compound	symmetry	functional	remark	heat of formation [eV per atom]
Ir3Co13	Cmm2	MACE-MPA-0 (machine-learned potential)	-	0.03
intermetallic HfAuAg<sub>4</sub>	F-43m	DFT (r2SCAN)	-	0.08
NaAgTlAlS<sub>4</sub>	I-4	DFT (r2SCAN)	-	-0.80
intermetallic La<sub>2</sub>AgAuSn<sub>4</sub>	Amm2	DFT (r2SCAN)	-	-0.54
Sb2S2Se	R-3m	RPA@r2SCAN	-	-0.25
indium chromium oxide InCrO<sub>2</sub>	C2/m	SCAN+rVV10	doubtful: it includes the strain energy of another functional's geometry	-1.98
GaIn<sub>4</sub>AsSb<sub>4</sub>	Cm	DFT (r2SCAN)	-	-0.26
intermetallic SrPtCd<sub>6</sub>	P4/mmm	MACE-MPA-0 (machine-learned potential)	-	-0.24
NbSTe	Imma	DFT (r2SCAN)	-	-0.52
Lu3NbO7	Pnma	r2SCAN+D3(BJ)-ATM	-	-3.61
BiAsTe3	C2/m	rVV10	-	-0.08
potassium iridium sulfide K<sub>4</sub>IrS<sub>4</sub>	C2/m	vdW-DF-cx	not the ground state; doubtful: it includes the strain energy of another functional's geometry	-0.93